Calculated properties

At the LAK on r²SCAN geometries level, an O atom (bonded to 2 Ga and 2 Zn at 1.83 to 2.43 Å) in In-Ga-Zn oxide (amorphous, 1:3:6 metal atomic ratio) (sample 4, generated by quenching, no defect introduced) (remark: such values missed their lab check; a learned potential made the glass) shows a quadrupole coupling C_Q of ¹⁷O of 3.54 MHz. According to rev-vdW-DF2//r²SCAN+rVV10, the reaction Al* + 3 F* + 2 CH3CN(g) → Al vacancy + AlF3(CH3CN)2(g) at a top Al atom (originally bonded to 5 F) on α-AlF3(01-12), five-coordinated site (surface unit cell of 1.92 nm²) (remark: not checked against measurements) has an overall reaction energy per atom removed of 3.03 eV. At the r²SCAN with semicore states level, a Zn atom (bonded to 5 O at 1.99 to 2.21 Å) in amorphous In-Zn mixed oxide with a molar In-to-Zn ratio of 1:5 (sample 1, generated by quenching, no defect introduced) (remark: such values missed their lab check; a learned potential made the glass; the sign means little, as η is near 1) shows a quadrupole coupling C_Q of ⁶⁷Zn of 12.4 MHz. At the HSE06 level, a substitutional fluorine impurity (F_O) in an amorphous oxide of Ga and Zn in the atomic ratio 1:1 (where the host O had one 1.91 Å bond to Ga and three bonds to Zn of 1.98, 2.00 and 2.02 Å) (remark: a learned potential made the glass; not checked against measurements; one site in one model) shows a reaction energy of filling the O vacancy (negative if favourable) (from ½F2, charge 0 when empty and +1 when filled, Fermi level at the conduction band minimum) of -4.71 eV and a reaction energy of filling the O vacancy (negative if favourable) (from ½F2, charge +2 when empty and +1 when filled, Fermi level at the conduction band minimum) of -4.04 eV. At the PBE0-D3(BJ) level, the gas-phase reaction [BeCl2]2 → 2 BeCl2 (remark: not checked against measurements) shows a dissociation enthalpy at 298 K of 113.7 kJ/mol and a reaction entropy at 298 K and 1 bar of 141 J/(mol K). According to HSE06, K replacing Hf (K(Hf)) in o-HfO2 in Pca21, no. 29 (using elemental reference phases for the atomic chemical potentials) (remark: a hybrid suits this metal reservoir poorly; not checked against measurements) has a formation energy with Fermi level in mid gap of 8.41 eV, a most stable charge with Fermi level in mid gap of -3 e, a formation energy with Fermi level at valence band top (charge -1) of 14.20 eV and a formation energy with Fermi level at valence band top (charge -3) of 17.52 eV. According to PBEsol (partly with r²SCAN force constants) + T-matrix and Boltzmann transport, Ta replacing Zn (Ta(Zn)) in wurtzite ZnO in P63mc, no. 186 (defects of charge +3 at 1 × 10²⁰ cm⁻³, no scattering by free electrons or holes) (remark: the same calculation in r2SCAN missed its lab check on dopants that give free carriers; the longest shear waves are probably too slow) has a mean phonon-defect scattering rate from the mass change alone (0.5 THz) of 0.043 ns⁻¹ and a mean phonon-defect scattering rate from the mass change alone (1 THz) of 0.86 ns⁻¹. At the transition-state theory on rev-vdW-DF2//r²SCAN+rVV10 level, tricarbonyl(trimethylenemethane)ruthenium adsorbed on a full inhibitor layer of aniline (bound by aniline → C6H6N* + ½ H2; 4.5 per nm²), less one molecule per cell, on pristine TiN(100) (1.78 nm² slab cell, gas phase at 10 Pa) (remark: not checked against measurements; with estimated vibrations) shows a log10 of the equilibrium fractional coverage by the intact molecule, ignoring reactions (250 °C) of -13.6.